r2SCAN on r2SCAN+rVV10 geometries predicts that a surface O atom (bonded to Si, and to Al of the adsorbate; 0.4 Å below the adsorbate-free surface's top heavy atom) beside the adsorbed product of the step Al-O-H* + Hf(NMe2)4 → Al-O-Hf(NMe2)3* + HNMe2 (earlier: AlMe3 monomer binds at O-H and loses Me as CH4, then H2O replaces the grafted group's Me with OH, releasing CH4 (twice)) on SiO₂(101) (α-cristobalite, single SiOH: 4.9 nm⁻²) (adsorbed at an areal density of 0.61/nm²) (remark: the product may have lower forms) has a Bader charge of O (ground state) of -1.62 e and a Bader charge of O (with the core hole, counting its charge) of -0.89 e.